Calculated properties

Compound; Method; Remark; Log10 of the doping limit per cm³
WS2 with 25% WSe2, doped with 10^20.7 cm⁻³ Ta, grown at 1100 °C with anion share 0.6 and 10^−3 bar of hydrogen, annealed at 775 °C; our DFT code (r2SCAN); "hydrogen from H2 or its compound with the anion, whichever gives it the lower chemical potential; in holes, at the solubility limit"; 20.88
annealed Ga-doped Si (Ga content 10^19.15 cm⁻³, growth temperature 1200 °C, hydrogen pressure during growth 10^−3.5 bar, annealing temperature 400 °C); our DFT code (r2SCAN); in holes, at the solubility limit; 20.51
phosphorus-doped CdTe with a dopant concentration of 10^16.8 cm⁻³, grown at 410 °C and anion share 0.42; VASP (PBEsol with hybrid band edges); in holes, at the solubility limit; 15.90
CuGaS2, doped with 10^19.3 cm⁻³ Be, grown at 925 °C with anion share 1 and copper share 1; our DFT code (r2SCAN); in holes, at the solubility limit; 21.18
nitrogen-doped SnS with a dopant concentration of 10^16 cm⁻³, grown at 500 °C and anion share 0; our DFT code (r2SCAN); in holes, at the solubility limit; 19.34
magnesium-doped GaAs with a dopant concentration of 10^17.3 cm⁻³, annealed at 600 °C after growth at 1000 °C, an anion share of 0 and a hydrogen partial pressure of 10^−4 bar; VASP (PBEsol); in holes, at the solubility limit; 19.75
SnSe, doped with 10^20.25 cm⁻³ Na, grown at 495 °C with anion share 0.7; HSE (33% exact exchange) defect energies in mass action; in holes, at the solubility limit; 19.57
beryllium-doped BAs with a dopant concentration of 10^19 cm⁻³, grown at 900 °C and anion share 1; VASP (PBEsol with hybrid band edges); in holes, at the solubility limit; 19.22
GaSb–20% GaAs solid solution with 10^19 cm⁻³ Zn doping, grown at 450 °C (anion share 0.3); VASP (PBEsol with hybrid band edges); in holes, at the solubility limit; 19.71
SnS–50% SnSe solid solution with 10^19.6 cm⁻³ Li doping, grown at 450 °C (anion share 1); our DFT code (r2SCAN); in holes, at the solubility limit; 20.26
550 °C-annealed GaP with a GaAs content of 24% and beryllium doping of 10^17.25 cm⁻³ (growth conditions: 800 °C, anion share 0.4, 10^−1 bar hydrogen); VASP (PBEsol with hybrid band edges); in holes, at the solubility limit; 19.20
phosphorus-doped MoS2 with a dopant concentration of 10^18 cm⁻³, grown at 635 °C and anion share 0.65; HSE06 defect energies in mass action; in holes, at the solubility limit; 16.21
ZnSe with 8% ZnS, doped with 10^17 cm⁻³ Na, grown at 775 °C with anion share 1 and 10^−1 bar of hydrogen, annealed at 500 °C; our DFT code (r2SCAN); "hydrogen from H2 or its compound with the anion, whichever gives it the lower chemical potential; in holes, at the solubility limit"; 17.71
beryllium-doped GaSb with a dopant concentration of 10^18.4 cm⁻³, grown at 630 °C and anion share 0.7; our DFT code (r2SCAN); in holes, at the solubility limit; 20.47
500 °C-annealed GaAs with a GaP content of 50% and magnesium doping of 10^18.9 cm⁻³ (growth conditions: 1000 °C, anion share 0.8, 10^−2 bar hydrogen); our DFT code (r2SCAN); in holes, at the solubility limit; 19.69
GaSb–25% AlSb solid solution with 10^20.53 cm⁻³ Zn doping, grown at 700 °C (anion share 1); VASP (PBEsol with hybrid band edges); in holes, at the solubility limit; 20.38
SnO doped to 10^19.56 atoms/cm³ with sodium and to 10^19.4 atoms/cm³ with lead (grown at 300 °C, anion share 1); VASP (PBEsol); in holes, at the solubility limit; 19.35
4H-SiC grown at T = 1500 °C with anion share 1 and doped with Al to 10^18.4 cm^-3; VASP (PBEsol with hybrid band edges); in holes, at the solubility limit; 16.83
annealed Ga-doped Ge (Ga content 10^20.47 cm⁻³, growth temperature 900 °C, hydrogen pressure during growth 10^0 bar, annealing temperature 725 °C); VASP (PBEsol with hybrid band edges); in holes, at the solubility limit; 20.67
ZnTe, doped with 10^17.35 cm⁻³ Li and 10^20.7 cm⁻³ S, grown at 770 °C with anion share 1; HSE (33% exact exchange) defect energies in mass action; in holes, at the solubility limit; 19.52
beryllium-doped GaAs with a dopant concentration of 10^20.1 cm⁻³, grown at 900 °C with anion share 0.56 and a hydrogen partial pressure of 10^0 bar; VASP (PBEsol with hybrid band edges); in holes, at the solubility limit; 20.16
Si-doped AlGaN (33% Al, [Si] = 10^19.5 cm⁻³) grown at 1200 °C with Δμ(N) = −1 eV; VASP (PBEsol, Makov-Payne); the most electrons that any dose of the donor gives; 20.43
GaSb–12% AlSb solid solution with 10^19.8 cm⁻³ Zn doping, grown at 700 °C (anion share 1); HSE (33% exact exchange) defect energies in mass action; in holes, at the solubility limit; 20.44
cadmium-doped GaSe with a dopant concentration of 10^17.4 cm⁻³, grown at 900 °C with anion share 0.9 and a hydrogen partial pressure of 10^−2.5 bar; our DFT code (r2SCAN); in holes, at the solubility limit; 17.61